Lu3Sc4MgIr8 (P4/mmm) was studied in r²SCAN, where its ρ_calc equals 13.77 g/cm^3, its decomposition energy ΔE_d (compound minus competing phases) equals 7 meV/atom and its E_coh per atom equals 6.49 eV per atom.
Within r2SCAN+rVV10, LaInBiSb (C2/m) is found to have a modulus of elasticity in shear of 32 GPa and a Young modulus of 81 GPa.
Within r2SCAN+rVV10, LiMg4Pd4GeSb3 (Pmm2) is found to have a bulk elastic modulus of 92 GPa.
the GdTiO3(100) surface (Pnma) was studied in r²SCAN, where its surface energy per unit area equals 1.33 J/m^2.
Within HSE, Al2Mo3O8 (P6_3mc) is found to have a calculated band gap of 1.12 eV.
Within HSE06 with spin-orbit coupling where it matters, at 300 K, Sc4C3 (I-43d) is found to have a m*_DOS,e (HSE06) of 0.94 m_0.
beta-AlF3 was studied in DD-r2SCANH, where its calculated band gap equals 15.07 eV. When AlF3 (R-3c) is measured, the band gap is 11.0 eV (approximate value).
Li3Nb3MoRu4Ge4 (R3m) was studied in HSE, where its calculated band gap equals 0.60 eV.